First-principles data

an adatom of W on free-standing monolayer 2H-WSe2 | HSE06 (remark: the same atoms are lower as another defect; not checked against measurements) | formation energy when neutral (from bcc W) 6.54 eV | formation energy when neutral (W-rich) 6.54 eV | formation energy when neutral (Se-rich) 8.48 eV
interstitial H near the interface of SiO2 on the polar faces of 4H-SiC, 4.1 Å into the amorphous SiO2 from interface 2, the C face, (000-1), of 4H-SiC against SiO2, bonded to 1 O at charge +1, bonded to 1 Si at charge -1 | HSE06 (remark: one site in one model; this method missed its lab check) | effective correlation energy U (charge 0) -0.93 eV
otherwise clean InP(001)-2×4 with mixed dimers, reaction H* + H* → H2(g) (recombinative desorption) at the two atoms of one dimer (In-H and P-H), 2.77 nm² cell | r2SCAN+rVV10 | H-H distance at the transition state (a bond that the reaction forms) 1.13 Å | In-H distance at the transition state (a bond that the reaction breaks) 1.92 Å | P-H distance at the transition state (a bond that the reaction breaks) 1.68 Å | lower bound on the transition state's imaginary frequency 1225 cm-1
the first transition state in the aqueous cleavage of the Si-Si bond of SiH2(OH)-SiH2SiH3 (a cluster model of silicon) by HF2⁻, 3 further explicit waters, etchant at 1 mol/L, associative path; at this point: Si-F forms | B3LYP-D4/C-PCM | Si-Si distance (bond to the leaving group) 2.343 Å | magnitude of the imaginary frequency 116 cm-1 | Si-F distance (forming bond) 2.250 Å | angle between the forming bond and the bond to the leaving group 78 degrees
neutral hydrolysis of the B-F bond of [B(OH)F2-F]⁻ in water, 3 further explicit waters, in pure water, dissociative path | PBE0-D3(BJ)/SMD//B3LYP-D4 (remark: this method missed its lab check; no saddle was found, so a constrained structure stands in for it) | Gibbs energy of the first transition state relative to the separated reactants (B-F breaks, 25 °C) 87.9 kJ/mol
HF-induced Si–Si bond scission in the silicon model cluster SiH2(OH)–Si(OH)3 in the aqueous phase, extra explicit waters: 3, etchant: 1 M, mechanism: associative | r2SCAN-D4/SMD//B3LYP-D4 (remark: this method missed its lab check; the change with temperature is unreliable) | log10 of the Eyring rate per bond in s⁻¹ (80 °C, 1 mol/L of etchant) -1.6
the reaction dmap* + NH3* → Hdmap* + NH2* on Ni(111), Hdmap: 1-dimethylamino-2-propanol, dmap: 1-dimethylamino-2-propoxide | rev-vdW-DF2 (remark: this method missed its lab check) | activation barrier from the separately adsorbed reactants 1.20 eV
uncovered W(110) surface, etch step HF(g) → F (on 1 W) + H (on 2 W) (HF breaking its H-F bond), simulation cell with a 1.13 nm² cross-section parallel to the surface | RPBE//r2SCAN+rVV10 (remark: not checked against measurements) | activation barrier (from the adsorbed state) 0.13 eV | transition-state energy (relative to the separated reactants) 0.13 eV | reverse barrier 1.58 eV